First-principles data

Formula; System; Theory; Remark; Length of the shortest bond between central Hf and ligand N [Å]; max. central atom-ligand distance d(Hf-N) [Å]; Length of the shortest bond between central Hf and ligand O [Å]; max. central atom-ligand distance d(Hf-O) [Å]; Smallest N–Hf–N bond angle [°]; Maximum N–Hf–N valence angle [°]
gaseous Hf(NMe2)3(O2CH)⁻; doublet, anion of: tris(dimethylamido)(formato)hafnium; ωB97X-D3(BJ); the ion is at best metastable; 2.081; 2.109; 2.096; 2.115; 94; 107